* HfZrO4 (space group P-4m2): PBE (remark: doubtful) lowest zone-center optical phonon frequency (negative if imaginary) 67.17 cm⁻¹
* CaF2-type NiSi2, external pressure of 8 GPa: PET-MAD-S 1.6 (machine-learned potential) lowest zone-center optical phonon frequency (negative if imaginary) 352.4 cm⁻¹
* Ga5AlN6 (space group Cm, monoclinic): SevenNet-l3i5 (machine-learned potential) lowest zone-center optical phonon frequency (negative if imaginary) 137.2 cm⁻¹
* Mg2ZnO3 (space group P-3m1, trigonal): r²SCAN lowest zone-center optical phonon frequency (negative if imaginary) 142.3 cm⁻¹, mean electronic dielectric constant ε∞ 3.457, polarization-averaged long-wavelength refractive index 1.859, linear birefringence (e-ray index minus o-ray index) -0.018
* ThPt2Si2 (space group I4/mmm, tetragonal), -2.4% (100) biaxial strain: PBEsol lowest zone-center optical phonon frequency (negative if imaginary) 39.73 cm⁻¹
* α-cristobalite-like CO2, -3.6% (001) biaxial strain, out-of-plane dimension fixed: PBEsol lowest zone-center optical phonon frequency (negative if imaginary) 185.7 cm⁻¹, mean electronic dielectric constant ε∞ 3.364, polarization-averaged long-wavelength refractive index 1.834, linear birefringence (e-ray index minus o-ray index) 0.033 [lab value: unstrained CO2 (cubic): refractive index = 1.4 (at 589 nm, solid CO2)]
* cinnabar-type HgTe, +2% (0001) biaxial strain: PET-OMat-S+D3(BJ) (machine-learned potential) lowest zone-center optical phonon frequency (negative if imaginary) 22.40 cm⁻¹
* Hf2ZrSnS8 (space group I-42m, tetragonal): MACE-MPA-0+D3(BJ) (machine-learned potential) lowest zone-center optical phonon frequency (negative if imaginary) 29.21 cm⁻¹
* In2Al2SbAs3 (space group R3m, rhombohedral): GFN1-xTB (tight binding) lowest zone-center optical phonon frequency (negative if imaginary) -37.00 cm⁻¹
* VReIr6 (space group P-6m2, hexagonal): PET-OMat-S (machine-learned potential) lowest zone-center optical phonon frequency (negative if imaginary) 86.07 cm⁻¹
* ScAlO3 (space group R3c, rhombohedral): rigid-ion Morse (force field) lowest zone-center optical phonon frequency (negative if imaginary) 215.9 cm⁻¹
* KNbCl6 (space group F-43m), +0.8% biaxial strain in the (001) plane: SevenNet-l3i5+D3(BJ) (machine-learned potential) lowest zone-center optical phonon frequency (negative if imaginary) -28.41 cm⁻¹
* Ga2TeSe, sheet, +4.5% uniaxial strain along a shortest lattice vector: PBE lowest zone-center optical phonon frequency (negative if imaginary) 46.78 cm⁻¹
* MgFeO2 (space group P4/mmm, tetragonal): MACE-MPA-0 (machine-learned potential) lowest zone-center optical phonon frequency (negative if imaginary) -252.4 cm⁻¹
* V2O5 (space group C2/m), on the lattice of Ta2O5: PBEsol (remark: doubtful: it relaxed to a cell whose proportions differ from the given one's by over 8%) lowest zone-center optical phonon frequency (negative if imaginary) -140.0 cm⁻¹
* InAlN2 (space group P3m1, trigonal), uniaxial strain ε = +0.5% along [0001]: PBEsol lowest zone-center optical phonon frequency (negative if imaginary) 142.4 cm⁻¹
* Al3AsSb2 (space group I-4m2, tetragonal): PET-OMAD-S (machine-learned potential) lowest zone-center optical phonon frequency (negative if imaginary) 60.94 cm⁻¹
* PtIrGeSi (space group Pmn21): MACE-MPA-0 (machine-learned potential) lowest zone-center optical phonon frequency (negative if imaginary) 53.88 cm⁻¹
* ZrN (space group P6_3/mmc, hexagonal): r²SCAN lowest zone-center optical phonon frequency (negative if imaginary) 187.1 cm⁻¹
* wurtzite BP: PBE lowest zone-center optical phonon frequency (negative if imaginary) 215.4 cm⁻¹, mean electronic dielectric constant ε∞ 9.132 [lab value: BP (zinc-blende, F-43m): electronic permittivity = 8.2]
* NaCdHBr2 (space group Pmmm, orthorhombic): MACE-MPA-0 (machine-learned potential) lowest zone-center optical phonon frequency (negative if imaginary) 36.68 cm⁻¹
* BaCd2PAs (space group P4mm, tetragonal): PBEsol lowest zone-center optical phonon frequency (negative if imaginary) 49.01 cm⁻¹
* Mn2Pd (space group P-3m1, trigonal): SevenNet-l3i5 (machine-learned potential) lowest zone-center optical phonon frequency (negative if imaginary) -36.58 cm⁻¹
* CoPt2NiSi4 (space group Pm, monoclinic): MACE-MPA-0 (machine-learned potential) lowest zone-center optical phonon frequency (negative if imaginary) 67.85 cm⁻¹
* In2LiGe (space group F-43m, cubic): PBE lowest zone-center optical phonon frequency (negative if imaginary) 69.46 cm⁻¹
* Ba2SeS (space group P4/mmm, tetragonal): PBE lowest zone-center optical phonon frequency (negative if imaginary) 57.12 cm⁻¹
* YGaN2 (space group R-3m, rhombohedral): PW91 lowest zone-center optical phonon frequency (negative if imaginary) 88.05 cm⁻¹
* MgCdZnO3 (space group P3m1, trigonal): r²SCAN lowest zone-center optical phonon frequency (negative if imaginary) 29.58 cm⁻¹
* CeNi4Cd (space group F-43m, cubic), uniaxial strain ε = -0.75% along [001]: PET-OMat-S (machine-learned potential) lowest zone-center optical phonon frequency (negative if imaginary) 105.7 cm⁻¹
* CsCl-type FeAl, uniaxial strain ∥ [001]: +2%, transverse dimensions constant: PBEsol lowest zone-center optical phonon frequency (negative if imaginary) 346.7 cm⁻¹
* 1T-HfSe2 (space group P-3m1): vdW-DF2 lowest zone-center optical phonon frequency (negative if imaginary) 66.97 cm⁻¹
* InAlCdO4 (space group R3m): PBE lowest zone-center optical phonon frequency (negative if imaginary) 69.20 cm⁻¹